Computed values

Within HSE, a S-on-O substitution (SO) in rutile GeO2 (remark: the host's gap may be too narrow) is found to have a (2+/+) CTL above the VBM of 1.01 eV, a (2+/+) CTL below the CBM of 2.80 eV, a (+/0) CTL above the VBM of 1.30 eV and a donor ionization energy (+/0) of 2.50 eV.
Within rev-vdW-DF2, (3-aminopropyl)triethoxysilane adsorbed on bare Cu(111) (0.67 intact molecules per nm²) (remark: the same calculation in r2SCAN+rVV10 missed its lab check) is found to have an E_ads (negative for stable adsorption) of -1.50 eV.
Within HSE06-D3(BJ)//r2SCAN+rVV10 with a CCSD(T) cluster correction, the etch step (*O)2Si(CH3)2 + HF(g) → (*O)SiF(CH3)2 + *OH (HF breaking the Si-O back bond) on amorphous SiO2 surface bearing 4.1 Si-CH3 groups per square nanometer (Si site with initial bond lengths Si-O 1.64, 1.65 Å and Si-C 1.84, 1.85 Å, breaking the 1.65 Å bond, 1.45 nm² cell) (remark: not checked against measurements; one patch of a glass that a learned potential made; one site of one small amorphous model) is found to have an energy change on adsorption of the intact reactant (negative if bound) of -0.37 eV.
a TiN(111)/a-HfO2/TiN(111) MIM stack with an additional O areal density of 5.2 nm⁻² (the stack's interface 1) was studied in r²SCAN (remark: one small model of the interface; the same calculation in HSE06 failed its lab check on electron barriers), where its hole barrier height from the Fermi level to the oxide VBM equals 4.04 eV.
Within r2SCAN-D4//ωB97X-D3(BJ), gaseous PMe2(NEt2) (name: (diethylamino)dimethylphosphine) (remark: not checked against measurements) is found to have an ionization energy without geometry relaxation of 7.64 eV and an adiabatic ionization energy of 6.72 eV.
Within rev-vdW-DF2, the reaction CHC* → C2* + H* on Ru/Si-terminated CsCl-type RuSi(110) (remark: not checked against measurements) is found to have a reaction energy at infinite separation of the adsorbed species of 0.86 eV.
Within transition-state theory on rev-vdW-DF2//r2SCAN+rVV10, the reaction Mo(NtBu)2(NMe2)2 → Mo(NtBu)2(NMe2)* + NMe2* (Mo(NtBu)2(NMe2)2 = bis(tert-butylimido)bis(dimethylamido)molybdenum) at a full inhibitor layer of butylphosphonic acid (bound by BuPO3H2 → PC4H10O3* + ½ H2; 5.4 per nm²) on bare W(110) (1.48 nm² cell, gas at 10 Pa) (remark: not checked against measurements; a surface atom is drawn up, over an unknown barrier; from a constrained structure, not a true saddle; its electronic state is in doubt; with estimated vibrations) is found to have a log10 of the first-order rate constant for reaction of the adsorbed species, in s⁻¹, at 250 °C of -100.2.
Within r2SCAN+rVV10//rev-vdW-DF2, decomposition of adsorbed CCHCHCHC to adsorbed CHCHCHC and adsorbed atomic carbon on Si-terminated Mo3Si(110) (remark: the same calculation in rev-vdW-DF2 missed its lab check; the barrier may be too low, as DFT didn't follow the whole path) is found to have a forward barrier Ea,fwd, referenced to the adsorbed reactant of 1.55 eV.